- dimerized Si(100) (2×1) with a single F chemisorbed on every dimer atom, one impact of a neutral 50 eV Ar atom, incident along the normal, aimed at a point 0.1 Å from the middle of the widest gap between the top atoms, on a line that passes 1.89 Å from Si 1.2 Å below the top and 0.15 Å from Si 2.5 Å below the top, slab at 0 K, depths below the host's highest atom, negative above it: r2SCAN molecular dynamics (remark: one trajectory, not a mean) E_k(projectile) at t = 26.2 fs 41.05 eV, E_k(projectile) at t = 31.1 fs 24.95 eV, E_k(projectile) at t = 32.3 fs 17.65 eV, E_k(projectile) at t = 84.7 fs 0.35 eV, E_k(projectile) at t = 209.9 fs 0.07 eV, E_k(projectile) at t = 377.9 fs 0.03 eV